ZrIrZn11 (C2/m) by r2SCAN -> field gradient Vzz (Zr) -3.64 ×10²¹ V/m², field gradient's asymmetry (Zr) 0.48, quadrupole coupling size (Zr) 15.5 MHz, highest NQR line (Zr) 4.46 MHz